Calculated properties

Q: What does r2SCAN+rVV10 give for LiMgCd2ZnInS6 (P2/m)?
A: The bulk modulus is 41 GPa.

Q: What does DFT-PBEsol give for BeGa2SiN4 (I-4)?
A: The volume is 10 Å³ per atom.

Task: estimate the DFT-r2SCAN result for Sc13S16 (R-3m).
Answer: shear modulus 46 GPa and Young's modulus 114 GPa

Q: What does DFT-r2SCAN give for the (331) facet of C15 ZrW2?
A: The work function is 3.7 eV.

Q: What does DFT-r2SCAN give for the (110) facet of LaMn2Ni3 (Cmmm)?
A: The surface energy is 1.5 J/m².

Q: What does DFT-r2SCAN give for MgSnS2 (Pnma)?
A: The density is 3.52 g/cm³, the energy above competing phases is 53 meV/atom and the cohesive energy is 3.75 eV/atom.

Task: estimate the RPBE result for the (100) facet of Ni6GaGe2Sb (Cmcm).
Answer: adsorption energy of H by RPBE -0.20 eV, adsorption energy of Cl by RPBE -0.72 eV and adsorption energy of H less that of Cl by RPBE 0.53 eV

Q: What does r2SCAN+D4 give for La7O8Te2 (I4mm)?
A: The density is 5.86 g/cm³, the energy above competing phases is 76 meV/atom and the states at Fermi level is 0.08 per eV per atom.

Task: estimate the r2SCAN+rVV10 result for 2H-NbS2 (P6_3/mmc).
Answer: density 4.45 g/cm³ and energy above competing phases -2 meV/atom
In the lab, it shows a density of 4.41 g/cm³ (hexagonal).

Q: What does r2SCAN+rVV10 give for Nb5Hg2Te2 (I4/mmm)?
A: The density is 9.29 g/cm³, the cohesive energy is 4.70 eV/atom and the states at Fermi level is 0.721 per eV per atom.

Q: What does r2SCAN+rVV10 give for Al2Te2Se (Cc)?
A: The volume is 29 Å³ per atom.

Q: What does r2SCAN+rVV10 give for Hf4Ge2Si4SbTe (Amm2)?
A: The density is 9.17 g/cm³, the energy above competing phases is 44 meV/atom, the cohesive energy is 5.55 eV/atom and the states at Fermi level is 0.22 per eV per atom.

Task: estimate the DFT-r2SCAN result for CuReN2 (P6_3/mmc).
Answer: bulk modulus 273 GPa

Q: What does r2SCAN+U give for MnFeMoSb2(PO4)6 (R3)?
A: The volume is 13 Å³ per atom.

Task: estimate the r2SCAN+D4 result for Ga9Sb7Se9 (R3).
Answer: formation energy -0.5 eV per atom

Q: What does DFT-HSE06 give for Ac2Hf2O7 (Fd-3m)?
A: The calculated band gap is 6.0 eV.